Computed values

formula & symmetry & case & theory & remark & surface energy γ [J/m2] \\
\hline
BaCu3Sb2(20-5) & C2/m, monoclinic & - & r2SCAN meta-GGA & - & 0.65 \\
TiBe8Sn7As12P4(01-2) & P1, triclinic & - & r2SCAN meta-GGA & may be polar & 0.91 \\
Ag4BiIn3(SeO4)8(42-1) & C2/m, monoclinic & - & r2SCAN meta-GGA & - & 0.38 \\
Ni7PtSi8 & P-1 & (011) surface, no spin & r²SCAN+rVV10 & - & 2.10 \\
MoPt3Si4(001) & Pnma, orthorhombic & - & DFT (PBEsol) & - & 1.86 \\
Mo3Te4 & R-3 & (11-23) surface & RPBE & - & 0.19 \\
KCaP(001) & P4/nmm, tetragonal & - & r2SCAN meta-GGA & - & 0.27 \\
Fe3GaGe2(0001) & P6/mmm, hexagonal & - & r2SCAN meta-GGA & - & 1.55 \\
Mn2TeO6(100) & P4_2/mnm, tetragonal & - & r²SCAN+rVV10 & - & 1.21 \\
CsSrCl3 & Pnma & (121) surface & r²SCAN+rVV10 & - & 0.36 \\
Sr2InN(041) & Cmcm, orthorhombic & - & r2SCAN meta-GGA & - & 0.67 \\
TaNiP2 & Pnma & (011) surface, no spin & r2SCAN meta-GGA & - & 1.59 \\